First-principles data

Crystal, Space group, System, Theory, Remark, Result
MgZr₃N, "Pm-3m, No. 221", -, DFT-r2SCAN, -, modulus of elasticity in shear 70 GPa; modulus of elasticity 179 GPa
MgSiN₂, "P4₁2₁2, No. 92", -, DFT-r2SCAN, -, "largest squared coupling factor of the longitudinal thickness mode 0.0 %; maximum longitudinal piezoelectric strain coefficient 0.0 pC/N; e_33,max 0.00 C/m2; maximum effective transverse piezoelectric coefficient e31,f 0.05 C/m2; maximum longitudinal piezoelectric voltage coefficient 0.0 mV m/N; maximum piezoelectric energy-harvesting FOM (e31,f)²/(ε_0ε_r) 0.0 GPa"
MgAs2, I4122, -, DFT-HSE06, -, calculated bandgap 1.49 eV
Cr₁₆O₂₃, "P2, No. 3", -, r2SCAN+U, -, volumetric mass density 5.15 g/cm3; ΔE vs. competing phases 44 meV/atom
ZrNb4, C2/m, -, DFT-r2SCAN, -, cell volume per atom 18.9 Å³/atom
Al₂TeO₆, "P4₂/mnm, No. 136", temperature: 300, "Boltzmann equation in PET-MAD, on a structure that the potential relaxed and DFT didn't", -, "directionally averaged lattice contribution to the thermal conductivity at 300 K (MLFF + BTE) 30.84 W/(m K); κ_ph at 300 K along the most thermally conductive direction, from the BTE using a machine learning potential (MLP) 35.26 W/(m K); smallest eigenvalue of κ_lat (ML potential, phonon BTE, T = 300 K) 28.63 W/(m K); κ_L anisotropy (max/min) at 300 K from the phonon BTE with an ML potential 1.23; directionally averaged lattice thermal conductivity κ_L of the isotopically pure crystal at 300 K from the phonon BTE with an ML potential 31.89 W/(m K); phonon ⟨Γ/ω⟩ at 300 K (MLIP, BTE) 0.64 %"
LaTa₇O₁₉, "P-6c2, No. 188", no spin, DFT-r2SCAN, -, cell volume per atom 12.5 Å³/atom
BaSn₅S₆, "Pmn2₁, No. 31", -, r2SCAN+rVV10, -, modulus of elasticity in shear 19 GPa; modulus of elasticity 47 GPa
Ti₃Cu₂O, "P4₁32, No. 213", -, DFT-r2SCAN, -, bulk modulus B_0 164 GPa
CsYO₂, "R-3m, No. 166", -, r2SCAN+rVV10, -, modulus of elasticity in shear 49 GPa; modulus of elasticity 125 GPa
L12 Fe₃Ge, -, -, revTPSS, -, E_form -0.17 eV/atom
Sc7O2N5, Immm, -, DFT-r2SCAN, -, net magnetization 0.00 μB/atom
KHTe, "Pbca, No. 61", -, HSE06+D3, -, E_form -0.58 eV/atom
AgCl2, I41/amd, -, rev-vdW-DF2, -, volumetric mass density 4.17 g/cm3; ΔE vs. competing phases 29 meV/atom; Fermi-level density of states 1.01 per eV per atom
ReTcB₄(101) surface, "Pmmn, No. 59", -, DFT-r2SCAN, -, E_surf 3.23 J m-2
K₂Cu₃O₂Cl, "R-3m, No. 166", -, r2SCAN+rVV10, -, E_form -1.12 eV/atom
Hf₁₉N₁₈, "R-3, No. 148", "wavelength: 633, thickness: 10", "r2SCAN, for the best-conducting or the mean polarisation", above a zero of ε1 at 3.57 eV that is too damped to count, first plasmon energy E_p (best-conducting or mean polarisation) 18.98 eV
Ba₆PdTi₂O₁₁, "Immm, No. 71", -, "r2SCAN+rVV10 with independent particles and HSE06's gap, at long wavelengths", -, static birefringence Δn (IPA) 0.091; independent-particle refractive index in the long-wavelength limit 2.13
Sb₂TeSe₂, "R3m, No. 160", -, DFT-r2SCAN, -, bulk modulus B_0 24 GPa
MgSb₂, "I4₁22, No. 98", "temperature: 300, bands: hse06, carriers: holes, doping: 19", r2SCAN's bands fitted to HSE06's (with spin-orbit coupling), -, bandgap of the input band structure (HSE06 with SOC) 1.27 eV
Cs₂Lu₄Ga₄Hf₄O₂₁, "P3, No. 143", -, r2SCANh, -, electronic part of the relative permittivity (ε_el) 3.15; frequency of the lowest Γ-point optical mode 10 cm-1; frequency of the highest optical mode at the Γ point (LO–TO splitting included) 718 cm-1
Na₂CaNb₃N₆, "C2/m, No. 12", -, DFT-PBEsol, -, modulus of elasticity in shear 122 GPa; modulus of elasticity 294 GPa
PtAu₄(231) surface, "I4/m, No. 87", -, DFT-r2SCAN, -, E_surf 1.10 J m-2
Ba₃MgTe₂S₃(100) surface, "Imm2, No. 44", -, r2SCAN+rVV10, -, E_surf 0.52 J m-2